DFT results

crystal, symmetry, case, functional, remark, result
reduced-density amorphous InGaZnO4 (ρ = 5.24 g cm⁻³), -, "O atom (neighbours Zn at 1.96 Å (which has 4 O), Zn at 1.98 Å (4 O), In at 2.19 Å (6 O), In at 2.22 Å (4 O); 2.51 Å from the defect) at an O vacancy (charge 0; the missing O was bonded to 2 In and 1 Zn; nearest metals In at 1.6 Å, In at 1.7 Å, Zn at 2.2 Å, Ga at 3.2 Å and Zn at 3.3 Å), 1 eV broadening, energy scale calibrated to ZnO's measured peak", LAK with a full core hole on r²SCAN geometries, not checked against measurements; a learned potential made the glass, O K-edge absorption cross section at the 1st of 2 peaks 0.99 Mb; O K-edge XAS peak cross-section (peak 2 of 2) 0.76 Mb
alpha-quartz SiO2, P3_221, "vacancy-boron pair (V(O)–B(Si)), charge 0, C1 symmetry", HSE06 at r²SCAN's lattice, -, mean B–O distance (defect B to 3 O neighbours) 1.363 angstrom
(201) twin boundary in m-HfO2, -, -, DFT (PBEsol), "from thin grains and few k-points, so it can be tenths of an eV off; the two grains' band edges are offset, which narrows the gap", topmost occupied level with respect to the bulk VBM -0.03 eV; lowest unoccupied level with respect to the bulk conduction band bottom 0.23 eV
the reaction H2* → 2 H* on Ru(10-15), -, -, harmonic transition-state theory on RPBE//rev-vdW-DF2, it probably has a faster way to split, "base-10 logarithm of the forward reaction rate constant in s⁻¹ at 200 °C 12.1; base-10 logarithm of the forward reaction rate constant in s⁻¹ at 300 °C 12.2; base-10 logarithm of the forward reaction rate constant in s⁻¹ at 400 °C 12.4; log₁₀(k_−1/s⁻¹), reverse step, per site with θ = 1 for each reacting adsorbate, T = 300 °C 7.2; log₁₀ of the surface reaction probability per collision from the gas phase at 300 °C 0.0"
bare Mo(110), -, "reaction Mo(NtBu)2(NMe2)2 → Mo(NtBu)(NMe2)2* + NtBu* (Mo(NtBu)2(NMe2)2 = bis(tert-butylimido)bis(dimethylamido)molybdenum) at a full inhibitor layer of trimethoxy(propyl)silane (bound by Si(nPr)(OMe)3 → SiC5H13O2* + CH2O* + ½ H2; 2.0 per nm²), 1.54 nm² cell, gas at 10 Pa", transition-state theory on r²SCAN+rVV10, "not checked against measurements; from a constrained structure, not a true saddle; its electronic state is in doubt; the final products' energy is unknown; with estimated vibrations", "lg(r_net / s⁻¹) per site, competing pathways excluded, T = 150 °C -77.7; lg(r_net / s⁻¹) per site, competing pathways excluded, T = 250 °C -64.1; lg(r_net / s⁻¹) per site, competing pathways excluded, T = 350 °C -54.8"
C, Fd-3m, "interstitial chlorine diffusion, path: the lowest for long-range travel, charge -1", r2SCAN meta-GGA, a change of spin could lower the barrier; this method missed its lab check, "activation volume for migration (positive when the barrier increases with pressure) 1.3 Å^3; strain derivative of the migration barrier for biaxial strain in the (001) plane (tensile positive), minimum over orientations -243 meV/%; strain derivative of the migration barrier for biaxial strain in the (001) plane (tensile positive), maximum over orientations 22 meV/%; lower limit over orientations of the slope of hopping barrier versus tensile strain, uniaxial loading along [110] -152 meV/%; largest (most positive) strain coefficient of the migration energy among orientations, under uniaxial tension along [110] 122 meV/%"
Si(100)-2×1 fully covered by H–Si–Si–NH2 dimers with the same orientation along the row, -, "reaction N-H* + SiMe3(NMe2) → N-SiMe3* + HNMe2 (SiMe3(NMe2) = (dimethylamino)trimethylsilane), 1.18 nm² cell, gas at 10 Pa", transition-state theory on rev-vdW-DF2//r²SCAN+rVV10, not checked against measurements, Arrhenius activation energy for desorption of the gaseous product at 250 °C 0.29 eV; log10(k_des/s⁻¹) of the gaseous product at 250 °C 12.9